DFT results

Ga2CS [#160], neutral gallium vacancy (4-fold site), 28-atom cell
functional: rVV10
remark: doubtful: the moment doesn't fit the electron count, so bands are partly filled on this k-mesh
computed largest Eg near the Fermi energy: 0.744 eV
computed highest occupied to lowest unoccupied eigenvalue gap: 0.000 eV